crystal	system	theory	remark	¹⁷O quadrupole coupling C_Q (eQV_zz/h) [MHz]
a-InGaZnO4 at a low density of 4.75 g/cm³	O atom (bonded to 1 In and 3 Zn; 3.67 Å from the defect) at an O vacancy holding one H (charge +1; as H on metal; the missing O was bonded to 2 Ga and 1 Zn; nearest metals Zn at 2.0 Å, Ga at 2.5 Å, Ga at 3.3 Å, In at 3.6 Å and In at 3.7 Å)	HSE06 on r²SCAN geometries	such values missed their lab check; a learned potential made the glass; includes a lasting rearrangement of the glass	-3.24